Relaxed structures from a DFT study of gaseous CoCl2(NCMe); name: (acetonitrile)dichlorocobalt

They can include metastable forms and fragments. An ion may have rearranged or come apart. Learned potentials proposed many of the starting structures.

The anion of CoCl(NCMe) (2 C, 1 Cl, 1 Co, 3 H and 1 N atoms, charge -1, doublet), relaxed in ωB97X-D3(BJ):
8
pbc="F F F"
Co -1.265 0.169 1.428
Cl -1.904 -0.706 3.338
C 0.884 -0.169 -0.977
C -0.21 0.344 -0.087
N -0.997 1.292 -0.128
H 0.678 -1.205 -1.258
H 1.833 -0.164 -0.434
H 0.982 0.44 -1.883
